Task: estimate the HSE06+BSE result for AgGaGeS4 [I-4].
Answer: n(589 nm) with excitonic effects 2.652

Q: What does HSE06+BSE give for Sr₂ScTaO₆ [P4/mmm]?
A: The n(589 nm) with excitonic effects is 2.234.

Experiment gives unstrained SrSe (Fm-3m) a refractive index of 2.22 (at 589 nm).
Q: What does HSE06+BSE give for rocksalt SrSe [Fm3̄m] (-3.6% (001) biaxial strain)?
A: The n(589 nm) with excitonic effects is 2.526.

Task: estimate the G0W0+BSE result for Be2ZnSSe2 [Cmc21].
Answer: n(589 nm) with excitonic effects 2.505

Q: What does HSE06+BSE give for LiZrNO [Pmmn]?
A: The n(589 nm) with excitonic effects is 2.637.

Task: estimate the G0W0+BSE result for AlBN₂ [Pc] (+1.5% axial strain in the [001] direction).
Answer: n(589 nm) with excitonic effects 2.231

Task: estimate the G0W0+BSE result for K2NiF4-type Ba₂SnO₄ (+0.5% axial strain in the [001] direction).
Answer: n(589 nm) with excitonic effects 2.079

Q: What does HSE06+BSE give for Li₂BaSnO₄ [I4̄2m] (lattice parameters set to Li₂BaGeO₄ values)?
A: The n(589 nm) with excitonic effects is 2.032.